1. Hf₃Ag₂In₃ [#71]: r2SCAN interband ε2 (3 eV) 17, interband ε2 (5 eV) 9.3
2. Ca₃Mg₇In₄ [#12]: r2SCAN interband ε2 (0.5 eV) 73, interband ε2 (0.75 eV) 53, interband ε2 (1 eV) 43, interband ε2 (1.25 eV) 35, interband ε2 (1.5 eV) 28, interband ε2 (2 eV) 20